DFT results

ullmannite-type BiIrSe(001) (6.3 Å thick film) was studied in HSE12s+SOC (remark: doubtful: it includes the strain energy of another functional's geometry), where its E_surf equals 0.92 J/m². Within PBEsol, CdO(0001) in P63/m (3.7 Å thick film) is found to have a calculated bandgap energy of 1.71 eV. As measured, bulk CdO (Fm-3m) has an optical gap of 2.5 eV. Within HSE06, OPb2Ti6(10-10) in P-3m1 (5.1 Å thick film) is found to have a calculated bandgap energy of 0.00 eV. An antimony dopant on a selenium site (site 2 of 4) in AgBSe2 in P1 (site fraction 1/16) was studied in PBEsol, where its total spin magnetic moment of the cell equals 1 μ_B. Within SOGGA, CaMgO8W2 in I-4 (remark: doubtful) is found to have a mh* (harmonic average over directions) of 1.901 m_0. MnTa3(110) in P4/mmm (8.8 Å thick film) was studied in r2SCAN, where its E_surf equals 2.87 J/m². Within r2SCAN, a palladium dopant on a platinum site in AgPt2 in I4/mmm (site fraction 1/18) is found to have a substitutional energy of -0.13 eV. CSi4(11-20) in R-3m (7.0 Å thick film) was studied in r2SCAN, where its electron work function equals 4.59 eV. Within LDA, AlGa2Pt4Y in R-3m is found to have a density of states N(E) averaged over approximately EF ± 0.4 eV of 0.293 states/eV per atom. Ta3NbS8 in R3m was studied in r²SCAN+D3(BJ) (remark: doubtful: the cells may differ in a second way, such as a distortion that only some of them made, so their differences needn't come from the stated change), where its density of states N(E) averaged over approximately EF ± 0.4 eV equals 0.571 states/eV per atom and its enthalpy of mixing ΔH_mix from the R3m end members TaS2 and NbS2 equals -5.243 meV atom⁻¹. Ca2Na3O6Ta(001) in Fddd (14.6 Å thick film) was studied in MVS, where its ionization potential equals 3.91 eV. Within HSE06, a neutral missing tin atom in Nb2Sn in I4/mmm (27-atom supercell) is found to have a density of states N(E) averaged over approximately EF ± 0.4 eV of 0.533 states/eV per atom. The (311) surface of α-Sn in Fd-3m (9.9 Å film, hydrogen-capped) was studied in r²SCAN+rVV10, where its ionization potential equals 4.92 eV. Within r2SCAN, a copper dopant on a cobalt site (next to 4 Co, 4 Mn and 4 Ni) in Co3Mn2Ni3 in P4mm (dopant: Cu, 16.7%) is found to have a density of states N(E) averaged over approximately EF ± 0.4 eV of 0.693 states/eV per atom, a spin polarization around the Fermi energy of -48.98 %, a total spin magnetic moment of the cell of 27.57 μ_B and a largest on-site spin moment of 3.628 μ_B. Within PBEsol, BaCu2O14Si4Sr3 in Cm (remark: doubtful: the gap is so narrow that the bands may be inverted) is found to have a me* of 1.41 m_0. The (11-20) surface of Li2HCl in R-3m (11.6 Å film) was studied in r²SCAN+D3(BJ), where its ionization potential equals 5.64 eV.